bare Ru(0001), surface Ru atom (bonded to H and 9 Ru; level with the adsorbate-free surface's top heavy atom; one of 2 alike) beside reacted HCOOH (split into CHO2 (on Ru) and H (on Ru)), coverage 0.99 per nm² by PBEsol ΔSCF on r2SCAN+rVV10 geometries (remark: other products may be lower) → Ru 3d5/2 binding energy (referenced to the Fermi level, calibrated to one measured line) 279.63 eV, Ru 3d5/2 relative binding energy (substrate line set to zero) -0.37 eV